Calculated properties

Boltzmann equation in r2SCAN gives Gd6WO12 (R-3) a ratio of coherence conductivity κc to total lattice thermal conductivity κL at 300 K (BTE with the r2SCAN functional) of 10.94 % and an average relative linewidth ⟨Γ/ω⟩ at 300 K from the r2SCAN phonon Boltzmann equation of 2.56 %.

Boltzmann equation in r2SCAN+rVV10 predicts that GaAlN2 (P3m1) has a ratio of coherence conductivity κc to total lattice thermal conductivity κL at 300 K (BTE with the r2SCAN functional) of 0.02 %, a max/min LTC anisotropy at 300 K (DFT-r2SCAN + BTE) of 1.63, a lattice thermal conductivity along the least conductive direction at 300 K (BTE, r2SCAN) of 135.22 W/m·K, an average relative linewidth ⟨Γ/ω⟩ at 300 K from the r2SCAN phonon Boltzmann equation of 0.29 % and a mean phonon thermal conductivity κph at 300 K calculated using r2SCAN with van der Waals corrections of 192.01 W/m·K.

Boltzmann equation in r2SCAN+rVV10 gives InAsS4 (P2/m) a ratio of coherence conductivity κc to total lattice thermal conductivity κL at 300 K (BTE with the r2SCAN functional) of 3.29 % and a mean relative phonon linewidth at 300 K (dispersion-corrected r2SCAN) of 4.1 %.

Boltzmann equation in r2SCAN+rVV10 predicts that HfZrSeS5 (Pm) has a ratio of coherence conductivity κc to total lattice thermal conductivity κL at 300 K (BTE with the r2SCAN functional) of 1.22 %, a κL,max/κL,min (r2SCAN+vdW, 300 K) of 11.5, a lattice thermal conductivity along the least conductive direction at 300 K (BTE, r2SCAN) of 1.46 W/m·K, a mean relative phonon linewidth at 300 K (dispersion-corrected r2SCAN) of 1.3 % and a κl,avg (300 K, phonon BTE, r2SCAN) of 8.98 W/m·K.